[PBEsol] Si monovacancy on the Si termination of CrB-type ScSi(110), most stable termination, unreconstructed (remark: the same calculation in r2SCAN missed its lab check on pure metals' adatoms; a lower path may exist; this ideal face wouldn't be stable in equilibrium): barrier height for migration crosswise to [001] = 1.87 eV, E_f + E_m, diffusion ⊥ [001], stoichiometric, 300 °C = 2.22 eV
[scalar-relativistic CCSD(T)] isolated system of one neutral iron atom and one neutral molybdenum atom, lowest electronic state found, head-on collision, vs. center-of-mass energy (remark: not checked against measurements): minimum internuclear distance at a collision energy of 300 eV = 0.795 Å, minimum internuclear distance at a collision energy of 1000 eV = 0.597 Å, minimum internuclear distance at a collision energy of 3000 eV = 0.4161 Å
[rev-vdW-DF2] β-Si3N4(0001) with 6.0 NH2 and 6.0 NH per nm², band of the antisymmetric N-H stretch of weakly hydrogen-bonded NH2 bonded to Si (2 modes per cell) at the reacting site after the step N-H* + Hf(MeCp)2Me(OMe) → N-Hf(MeCp)2(OMe)* + CH4, 1.5 nm² cell (remark: such values missed their lab check in r2SCAN+rVV10; the product may have lower forms): intensity-weighted average harmonic wavenumber = 3486 cm-1
[r2SCAN+rVV10//rev-vdW-DF2] CHCHCH* → CHCHC* + H* on N/Ti-terminated TiN(100) (remark: the same calculation in rev-vdW-DF2 missed its lab check): forward barrier E_a,fwd, referenced to the adsorbed reactant = 1.30 eV